Computed values

| compound | case | method | remark | result |
|---|---|---|---|---|
| Ir(111)-(2×2)-O (θ = 1/4, fcc sites) | C atom (in C6H15O3Si; bonded to 3 H and C; 5.3 Å above the adsorbate-free surface's top heavy atom; one of 2 alike) of reacted Si(OEt)4 (split into C6H15O3Si (on Ir and O) and C2H5O (on Ir)), adsorbate coverage of 0.98 per nm² | r2SCAN on r2SCAN+rVV10 geometries | other products may be lower; the hole is probably overscreened in this small cell; a charge-transfer final state, so the main line may lie higher | Bader charge of C with the core hole (hole charge included) -1.16 e; adsorbate Bader electron gain in the core-hole state (overstates charge transfer) 0.60 |
| α-cristobalite SiO2(101) with 4.9 single silanols per nm² | C atom (in C9H24HfN3O3; bonded to 2 H, N and C; one of 2 alike) of the adsorbed product of the step O-Hf(NEtMe)3* + O3 → O-Hf(NEtMe)2(NMeCHMe-OOOH)* (earlier: Hf(NEtMe)4 binds at O-H and loses NEtMe as HNEtMe), coverage 0.61 per nm² | r2SCAN on r2SCAN+rVV10 geometries | the product may have lower forms | ground-state Bader charge of C 0.40 e; Bader charge of C with the core hole (hole charge included) -0.73 e; adsorbate Bader electron gain in the core-hole state (overstates charge transfer) 0.08; initial-state ΔBE(C 1s) range across like atoms (max − min) 0.14 eV |
| bare α-Al2O3(0001) | C atom (in C4H10Ga; bonded to 3 H and C; C-C 1.54 Å) of reacted GaEt3 (split into C4H10Ga (on Al and O) and C2H5 (on Al)), coverage 0.73 per nm² | r2SCAN on r2SCAN+rVV10 geometries | other products may be lower | ground-state Bader charge of C 0.01 e; Bader charge of C with the core hole (hole charge included) -1.09 e; adsorbate Bader electron gain in the core-hole state (overstates charge transfer) 0.13 |
| hydroxylated monoclinic HfO2(-111), with 2.3 terminal OH and 2.3 bridging OH per nm² | C atom (in C4H13HfN2; bonded to 3 H and N; one of 4 alike) of the adsorbed product of the step O-Hf(NMe2)3* → O-HfH(NMe2)2* + MeN=CH2 (earlier: Hf(NMe2)4 binds at O-H and loses NMe2 as HNMe2), coverage 0.76 per nm² | r2SCAN on r2SCAN+rVV10 geometries | the product may have lower forms | ground-state Bader charge of C 0.38 e; Bader charge of C with the core hole (hole charge included) -0.76 e; adsorbate Bader electron gain in the core-hole state (overstates charge transfer) 0.16; initial-state ΔBE(C 1s) range across like atoms (max − min) 0.14 eV |
| gaseous vinyltrimethylsilane (SiMe3(vinyl)) | C atom (bonded to 2 H and C), isolated, in vacuum | r2SCAN on r2SCAN+rVV10 geometries | - | ground-state Bader charge of C -0.20 e; Bader charge of C with the core hole (hole charge included) -1.17 e |
| bare Mo(110) slab | C atom (bonded to 3 H and C) of intact adsorbed SiMe3(OEt), adsorbate coverage of 0.89 per nm² | r2SCAN on r2SCAN+rVV10 geometries | - | ground-state Bader charge of C 0.07 e; Bader charge of C with the core hole (hole charge included) -1.14 e; adsorbate Bader electron gain in the core-hole state (overstates charge transfer) 0.38 |
| hydrogen-passivated Si(100)-2×1 surface with a single H on every dimer atom | C atom (in C6H19AlN3; bonded to 3 H and N; C-N 1.45 Å; one of 4 alike) of reacted Al(NMe2)3 (turned into C6H19AlN3 (with H from the slab, on Si)), adsorbate coverage of 0.85 per nm² | r2SCAN on r2SCAN+rVV10 geometries | other products may be lower | ground-state Bader charge of C 0.42 e; Bader charge of C with the core hole (hole charge included) -0.74 e; adsorbate Bader electron gain in the core-hole state (overstates charge transfer) 0.12; initial-state ΔBE(C 1s) range across like atoms (max − min) 0.24 eV |
| bare Ru(0001) slab | C atom (in C9H10O3Ru; bonded to O and Ru, and to 3 Ru of the surface) of reacted tricarbonyl(2,3-dimethylbutadiene)ruthenium (split into C8H10O2Ru (on Ru) and CO (on Ru)), adsorbate coverage of 0.99 per nm² | r2SCAN on r2SCAN+rVV10 geometries | other products may be lower | ground-state Bader charge of C 0.46 e; Bader charge of C with the core hole (hole charge included) -0.24 e; adsorbate Bader electron gain in the core-hole state (overstates charge transfer) 1.11 |
| bare Ge(100), with buckled dimers (p(2×2)) | C atom (bonded to 2 C and N) of intact adsorbed aniline, coverage 0.78 per nm² | r2SCAN on r2SCAN+rVV10 geometries | less sure, as electrons probably drifted into a level that the hole pulls down | Bader charge of C with the core hole (hole charge included) -0.87 e; adsorbate Bader electron gain in the core-hole state (overstates charge transfer) 0.29 |
| clean (100)-oriented TiN surface | C atom (bonded to 3 H and S) of intact adsorbed MeSH, adsorbate coverage of 0.86 per nm² | r2SCAN on r2SCAN+rVV10 geometries | - | ground-state Bader charge of C -0.20 e; Bader charge of C with the core hole (hole charge included) -1.15 e; adsorbate Bader electron gain in the core-hole state (overstates charge transfer) 0.83 |
| bare Rh(111) slab | C atom (bonded to 2 O and C) of intact adsorbed EtCOOH, adsorbate coverage of 1.01 per nm² | r2SCAN on r2SCAN+rVV10 geometries | - | ground-state Bader charge of C 1.56 e; Bader charge of C with the core hole (hole charge included) 0.36 e; adsorbate Bader electron gain in the core-hole state (overstates charge transfer) 0.88 |